At the rev-vdW-DF2 level, Al(CH3)/γ-TiAl(110) (Al-terminated) shows a shortest Al–Ti bond length between adsorbate and surface of 2.58 angstrom, a shortest Al(adsorbate)–Al(surface) bond length of 2.84 angstrom, a d_Al–C of the adsorbed species of 1.97 angstrom and a d_C–H of the adsorbed species of 1.10 angstrom.

According to rev-vdW-DF2, AlClI2 adsorbed on the Al-terminated Al3Ti(110) surface (remark: some starts fell apart, so it may be short-lived) has a shortest Al–Ti bond length between adsorbate and surface of 2.67 angstrom, a shortest Al(adsorbate)–Al(surface) bond length of 2.86 angstrom, a shortest Cl–Al bond length between adsorbate and surface of 2.39 angstrom, a shortest I–Al bond length between adsorbate and surface of 2.86 angstrom, a d_Al–Cl of the adsorbed species of 2.38 angstrom and a longest Al-I bond length in the adsorbate of 2.74 angstrom.